DFT results

With r2SCAN with semicore states, we obtain for a Zn atom (bonded to 4 O at 1.90 to 2.10 Å) in amorphous Ga-Zn oxide (Ga:Zn = 1:2) (defect-free, quenched sample 7) (remark: such values missed their lab check; a learned potential made the glass; the sign means little, as η is near 1) a QCC C_Q for Zn-67 of -19.4 MHz. Calculations on O_i near the a-SiO2/a-InGaZnO4 interface (4.7 Å into the amorphous InGaZnO4 from interface 1, bonded to 1 Ga + 1 In + 1 O at charge +2, bonded to 2 Ga + 2 In at charge -2) with HSE (remark: one site in one model; shallow levels aren't counted; includes a wider rearrangement of the stack; the defect moves or rebonds away from this site; its depth differs with its charge) yield a stable charge state at the a-InGaZnO4 VBM of 2 e and a stable defect charge for the Fermi level at the bottom of the conduction band of amorphous InGaZnO4 of -2 e. With PBEsol on r2SCAN+rVV10 geometries, we obtain for a substrate-free HfO2 film 6 cation layers thick, cut parallel to the (010) plane of the non-polar Pbcn crystal (indexed on a 4.9 × 5.7 × 5.2 Å cell, with 2 H2O taken up on each face per 25 Å² cell) (remark: not checked against measurements; it may have no barrier to the lower form; only metastable) an E_rel w.r.t. monoclinic P21/c bulk and H2O(g) at 0 K of 75.1 meV per cation. Calculations on P on In's site next to Si on In's site in zinc-blende InP [F-43m] (charge +2, spin 1/2, about Cs symmetry, nucleus: In with 4 P at 2.55 to 2.62 Å, 6.15 Å from the atom with the most spin) with HSE (remark: the isotropic part lacks core polarization) yield an A_iso(¹¹⁵In) of 100 MHz and a ¹¹⁵In anisotropic HF coupling A_aniso (A∥ = A_iso + 2A_aniso) of 8.40 MHz. Calculations on wurtzite ZnO with Be on 8.33% of the cation sites ((0001) film at +3% biaxial strain, one quasi-random Zn44Be4O48 cell) with r2SCAN+rVV10 yield an average Bader charge per Zn atom of 1.29 e, an average Bader charge per Be atom of 1.77 e and an average Bader charge per O atom of -1.33 e. Calculations on Cd on Ge's site in diamond-cubic Ge [Fd-3m] (at the measured lattice, charge 0, spin 1, about C3v symmetry, nucleus: Cd with 4 Ge at 2.51 to 2.57 Å, part of the defect, 2.57 Å from the atom with the most spin) with DD-PBE0 on HSE06 geometries (remark: probably depends on the cell's size; sensitive to the k-mesh; rough, as it's sensitive to the k-mesh; the isotropic part lacks core polarization) yield an isotropic hyperfine parameter a(¹¹¹Cd) of 50.9 MHz and an anisotropic ¹¹¹Cd hyperfine coupling constant b (A∥ = a + 2b) of 19.1 MHz. With r2SCAN ΔSCF on HSE06 geometries, we obtain for a C atom (bonded to 3 Si at 1.79 to 1.83 Å; 0.0 Å from the defect's centre; 0.9 Å into the 4H-SiC from the interface at the C face (000-1) of 4H-SiC) at a C dangling bond (backed by three Si) (charge -1; 0.9 Å into the 4H-SiC from the interface at the C face (000-1) of 4H-SiC) in a stack of nitrided SiO2 on the polar faces of 4H-SiC (remark: atoms' shifts narrowly missed their lab check; one small model of the interface) a C 1s BE shift vs. the same atom without the defect of -2.30 eV. With r2SCAN with HSE06 band edges, we obtain for palladium in an interstitial position in ordered Ga0.25Al0.75P [P-43m] (an ordered alloy) (remark: a lower state may be missing; a further charge may be stable; a charge may not be stable) a most positive stable charge state of 2 e. Calculations on the reaction Rh(MeCp)(chd)* + O* → Rh(cyclo[C(CH2)CHCHCHCH])(chd)* + OH* on Rh(100) (chd: 1,3-cyclohexadiene) with optB88-vdW//rev-vdW-DF2 (remark: the same calculation in rev-vdW-DF2 missed its lab check; an adsorbed state has a lower form, perhaps behind a barrier) yield an ETS − EIS, with the reactants adsorbed separately as the initial state of 0.80 eV. With LAK on r2SCAN geometries, we obtain for an O atom (bonded to 3 Ga; 2.78 Å from the defect) at an O vacancy holding one H (charge +1; as H on metal; the missing O was bonded to 2 Ga and 1 Zn; nearest metals Ga at 2.0 Å, Ga at 2.0 Å, Zn at 2.6 Å, Ga at 3.1 Å and Ga at 3.3 Å) in amorphous GaZnO_x (Ga/Zn = 5/1) (remark: such values missed their lab check; a learned potential made the glass) a ¹⁷O NMR quadrupolar coupling parameter C_Q of 4.61 MHz. Calculations on an O atom (bonded to 1 In and 2 Ga; 2.57 Å from the defect) at interstitial H (charge -1; as H on metal; nearest metals In at 1.8 Å, In at 2.0 Å, Ga at 2.7 Å, Ga at 2.9 Å and Ga at 3.0 Å) in amorphous InGaO_x (In/Ga = 1/2) with LAK on r2SCAN geometries (remark: such values missed their lab check; a learned potential made the glass; usually not the lowest form at this charge; the sign means little, as η is near 1) yield a ¹⁷O NMR quadrupolar coupling parameter C_Q of -5.02 MHz. With DFT-LDA, we obtain for antipolar orthorhombic (Pbca) HfO2 with La on 3.12% of the cation sites, Y on 3.12% of the cation sites and compensating vacancies on 1.56% of the O sites (stress-free, one quasi-random Hf30LaYO63 cell) (remark: not checked against measurements) a ΔE relative to the polar Pca2_1 phase of -16.4 meV per formula unit. With RPBE, we obtain for a rhenium substitutional on molybdenum paired with hydrogen in an interstitial position in molybdenite (MoS2) [P63/mmc] (2H polytype, at the measured lattice, charge 0, Cs symmetry, local vibrational mode: the 2nd highest of 3, a bend or wag of H across its bond to S) a harmonic vibrational frequency of 800 cm-1. Calculations on the etch step (*NH)(*O)Si(OH)2 + H2O(g) + H2O(g) → (*NH)Si(OH)3 + *OH + H2O(g) (H2O breaking the Si-O back bond, with a second H2O as the proton's relay; once the site has reacted with 1 H2O) on amorphous Si2N2O with 1.7 NH2, 3.4 OH and 3.4 NH per nm² (at the Si that starts bonded to O at 1.62, O at 1.63, O at 1.66 and N at 1.71 Å, whose 1.66 Å bond breaks, 1.18 nm² cell) with r2SCAN+rVV10 (remark: not checked against measurements; a better way to the gas may need less; its edge-sharing tetrahedra may be unusually reactive; one patch of a glass that a learned potential made; one site of one small amorphous model; the surface is metastable, as it has a lower form) yield an energy required to desorb the volatile reaction product of 0.69 eV. With ωB97M-V//r2SCAN+rVV10, we obtain for the reaction Mn* + 2 Cl* + 2 HBr(g) → Mn vacancy + MnBr2(g) + 2 HCl(g) at a top Mn atom (originally bonded to 5 Cl) on (10-14) facet of MnCl2 (1.58 nm² cell) (remark: r2SCAN+rVV10 missed its lab check on which materials etch) an overall reaction energy, normalized per atom removed of 2.85 eV. With r2SCAN molecular dynamics, we obtain for one impact of a neutral 25 eV Xe atom on initially bare Si(100), with buckled dimers (p(2×2)), after adding 10.2 Cl per nm² (incident along the normal, aimed at a point 0.1 Å from the highest Si atom, on a line that passes 1.85 Å from Cl 1.0 Å above the top and 0.10 Å from Si at the top, slab at 0 K, at the moment of the greatest force on the projectile) (remark: one trajectory, not a mean) a F_projectile of 20.7 eV/Å, an instantaneous distance of the projectile from the nearest silicon atom of 2.04 Å, a depth of the incident particle beneath the highest host atom (negative when above) of -1.86 Å and a projectile kinetic energy of 9.01 eV.